Compound & Symmetry & Functional & Minimum optical phonon frequency at q = 0 [1/cm] & Highest Γ-point phonon frequency including LO–TO splitting [1/cm] \\
\hline
CdLuCsTe$_3$ & Cmcm & r2SCAN+rVV10 & 32 & 178 \\